Computed values

| formula | space group | case | method | remark | result |
|---|---|---|---|---|---|
| MgHg$_{2}$ZnS$_{4}$ | No. 17 | - | HSE06 | - | theoretical minimum direct energy gap 1.60 eV |
| BaS2 | C2/c | - | HSE06 | - | static k value 9.4 |
| ZrV$_{2}$O$_{6}$F$_{2}$ | No. 12 | - | r²SCAN+D4 | - | density 3.20 g/cc |
| Na$_{3}$(SeO$_{3}$)F | No. 160 | - | r²SCAN | - | density 3.39 g/cc; E$_{coh}$ 3.82 eV atom⁻¹ |
| K$_{2}$NiP$_{2}$ | No. 63 | - | r²SCAN, of the electrons alone, at long wavelengths | - | birefringence magnitude 0.918; optical index n 2.720 |
| NaSrAs | P-62m | - | r²SCAN+rVV10 | - | magnetization M 0.00 Bohr magnetons per atom |
| LiBO$_{2}$ | No. 36 | gap: G0W0 | the Bethe-Salpeter equation (on r²SCAN's bands, from G0W0's gap) | - | theoretical first bright exciton energy (based on the G0W0 gap) 9.65 eV |
| RbReO4 | R3m | - | r²SCAN | - | V/N 22.2 Å³ per atom |
| KMg$_{4}$BiAs$_{2}$ | No. 99 | - | r²SCAN | - | density 3.76 g/cc; E$_{coh}$ 2.64 eV atom⁻¹ |
| LuAlF$_{6}$ | No. 201 | - | r²SCAN | without LO-TO splitting | ω$_{max}$(Γ) 660 cm-1 |
| MgB$_{2}$O$_{4}$ | No. 60 | - | HSE06 | - | ε$_{∞}$ 2.56; minimum optical phonon frequency at q = 0 87 cm-1; highest zone-centre phonon wavenumber with the longitudinal-optical (LO) correction 1607 cm-1 |
| Zr$_{3}$N$_{2}$Te$_{2}$I$_{2}$ | No. 12 | - | r²SCAN+rVV10 | - | E$_{form}$ -1.39 eV atom⁻¹ |
| SrAu$_{2}$Si$_{2}$ | No. 139 | - | r²SCAN | - | E$_{form}$ -0.52 eV atom⁻¹ |
| K$_{2}$Pb$_{2}$Ge$_{2}$O$_{7}$ | No. 147 | - | HSE06 | - | E$_{form}$ -1.62 eV atom⁻¹ |
| BaIrB | No. 64 | - | r²SCAN, from the Fermi surface | - | mean free-carrier plasma frequency ω$_{pl}$ 1.78 eV |
| ScCl3 | Immm | - | r²SCAN | - | ε$_{∞}$ 3.38; lowest optic-mode frequency ω$_{opt}$,min 106 cm-1; highest zone-centre phonon wavenumber with the longitudinal-optical (LO) correction 398 cm-1; maximum principal refractive index n$_{max}$ 1.91; maximum principal value of the scandium Born effective charge tensor 4.62 e |
| BiCl | No. 12 | - | PBE+D3 | - | CBM effective mass 0.22 mₑ |
| BaHg2P2 | P-3m1 | - | r²SCAN | - | magnetization M 0.00 Bohr magnetons per atom |
| RbSnF$_{3}$ | No. 161 | - | r²SCAN | - | electronic part of the relative permittivity at the r²SCAN level 2.47 |
| K$_{2}$Mg(SeO$_{3}$)$_{2}$ | No. 166 | - | HSE06, on the structure from r²SCAN | - | ion-clamped dielectric constant from the HSE06 hybrid functional 2.78 |
| Li$_{2}$SrSnS$_{4}$ | No. 121 | - | r²SCAN | - | ε$_{∞}$ 4.66; minimum optical phonon frequency at q = 0 100 cm-1; highest zone-centre phonon wavenumber with the longitudinal-optical (LO) correction 424 cm-1 |
| KNaH$_{2}$ | No. 166 | - | rev-vdW-DF2 | - | E$_{form}$ -0.24 eV atom⁻¹ |
| NaLi$_{3}$Ge$_{2}$ | No. 194 | - | r²SCAN | - | E$_{form}$ -0.29 eV atom⁻¹ |
| MgNi$_{2}$Si | No. 225 | - | r²SCAN | - | intrinsic resistivity at 300 K 9.6 μΩ cm |
| Cu$_{2}$In | No. 227 | - | r²SCAN | - | density 9.17 g/cc; energy relative to the most stable decomposition products 2 meV atom⁻¹; E$_{coh}$ 3.43 eV atom⁻¹; D(E$_{F}$) 0.22 per eV per atom |
| Cs$_{2}$TlAsO$_{3}$ | No. 160 | temperature: 300, carriers: holes, doping: 19 | r²SCAN | - | hole mobility μ$_{h}$ at 300 K along the second-highest-mobility axis (AMSET) 17 cm2/V·s; Fröhlich scattering fraction for holes in the impurity-free crystal at 300 K 99 %; intrinsic hole–polar-phonon scattering rate at 300 K 190.2 per ps; μ$_{h}$ (p = 10¹⁹ cm⁻³, 300 K, AMSET) 37 cm2/V·s; electrical conductivity σ computed with AMSET for 10¹⁹ cm⁻³ hole doping at 300 K 59 S/cm; figure of merit zT at 300 K and optimal hole doping, using an assumed value of κ$_{l}$ 0.08 |
| Y3C | C2/m | - | r²SCAN+rVV10 | - | magnetization M 0.27 Bohr magnetons per atom |
| LiYI$_{3}$ | No. 182 | - | r²SCAN+rVV10 | - | V/N 33.4 Å³ per atom |
| BaSrHfTiO6 | P4mm | - | r²SCAN | - | E$_{form}$ -3.52 eV atom⁻¹ |
| L11 PtCu | R-3m | - | r²SCAN+rVV10 | - | solar absorptivity of a planar surface 28 % |
| Hf$_{6}$PbBi | No. 200 | - | PBEsol | - | V/N 21.7 Å³ per atom |
| K$_{2}$Li$_{2}$ZrSe$_{4}$ | No. 21 | - | r²SCAN | - | E$_{form}$ -1.49 eV atom⁻¹ |